First-principles data

| compound | symmetry | system | functional | remark | density of electronic states g(E) within roughly 0.2 eV on either side of the Fermi level [states/eV per atom] |
|---|---|---|---|---|---|
| Ba$_2$Cu$_3$Se$_2$O$_2$ | I4/mmm | (100) surface plane, 6.0 Å thin film | PBEsol | doubtful | 0.292 |
| WSnS$_3$Te | Imm2 | (110) surface plane, 10.5 Å thin film | WC | - | 0.232 |